First-principles data

TASK gives a (100)-oriented SrAuP surface (I-4m2) (d<sub>slab</sub> = 4.3 Å) a CBM depth below vacuum of 1.58 eV.
rMS-RPBEl gives a sheet of Mo2SeTe3 (C2/m) (1 layer) (remark: doubtful) a CBM depth below vacuum of 3.57 eV.
DFT-HSE06 predicts that a (001)-oriented CrBr<sub>2</sub> surface (P4<sub>2</sub>/mnm) (d<sub>slab</sub> = 3.7 Å) has a CBM depth below vacuum of 4.17 eV.
v2-sregTM gives a sheet of SbGaSe2Te (Pm) (2 layers) (remark: doubtful) a CBM depth below vacuum of 5.44 eV.
DFT-HSE06 predicts that a (001)-oriented RuSeTe surface (P2<sub>1</sub>3) (d<sub>slab</sub> = 9.2 Å) has a CBM depth below vacuum of 4.01 eV.
DFT (LDA) predicts that a slab cut parallel to the (001) plane of MgCd<sub>4</sub>O<sub>5</sub> (approximately 9 Å thick) has a CBM depth below vacuum of 5.09 eV.
DFT-r2SCAN predicts that a (010)-oriented HgZnS<sub>2</sub> surface (Pna2<sub>1</sub>) (d<sub>slab</sub> = 15.9 Å) has a CBM depth below vacuum of 4.49 eV.
DFT-HSE06 gives a (100)-oriented Cs<sub>4</sub>PtO<sub>4</sub> surface (I4/m) (d<sub>slab</sub> = 8.5 Å) (remark: doubtful: this k-mesh is coarse for a metal) a CBM depth below vacuum of 1.54 eV.
DFT-HSE06 gives a (100)-oriented CaHOF surface (Pmn2<sub>1</sub>) (d<sub>slab</sub> = 7.0 Å) a CBM depth below vacuum of 1.32 eV.
GAM predicts that a (100)-oriented Mg<sub>2</sub>Zn<sub>3</sub>S<sub>5</sub> surface (I-4m2) (d<sub>slab</sub> = 3.9 Å) has a CBM depth below vacuum of 3.23 eV.
DFT-r2SCAN gives a (0001)-oriented Bi<sub>2</sub>S<sub>3</sub> surface (R-3c) (d<sub>slab</sub> = 6.2 Å) a CBM depth below vacuum of 3.68 eV.
DFT (LDA) gives a (11-20)-oriented MgCN<sub>2</sub> surface (R-3m) (d<sub>slab</sub> = 6.5 Å) a CBM depth below vacuum of 2.38 eV.
rev-vdW-DF2 gives a freestanding sheet of BiIn<sub>3</sub>Sb<sub>2</sub>Te<sub>9</sub> (Cm) (2-layer slab) (remark: doubtful) a CBM depth below vacuum of 4.96 eV.
r2SCAN+D3(BJ) gives a (100)-oriented Cd<sub>2</sub>STe surface (Pmn2<sub>1</sub>) (d<sub>slab</sub> = 6.5 Å) a CBM depth below vacuum of 3.73 eV.
HISS predicts that a (010)-oriented monoclinic yttrium aluminum chloride Y4AlCl5 surface (C2/m) (3.7 Å slab) has a CBM depth below vacuum of 2.60 eV.
As measured, ZnSe (cubic, F-43m) has an electron affinity of 4.09 eV. DFT (LDA) gives a (101)-oriented ZnSe surface (P4<sub>2</sub>/mnm) (d<sub>slab</sub> = 10.4 Å) a CBM depth below vacuum of 3.83 eV.